Crystal & Symmetry & Functional & Result \\
\hline
Sr6Te5Se & C2/m & r2SCAN+rVV10 & hole mass (at 8° from [10−1]) 0.71 m_e; hole mass (across that direction) 0.70 m_e \\
SrTa2O6 & Pnma & DFT (r2SCAN) & hole mass (along b) 5.1 m_e; hole mass (along a) 8.8 m_e; hole mass (along c) 14 m_e \\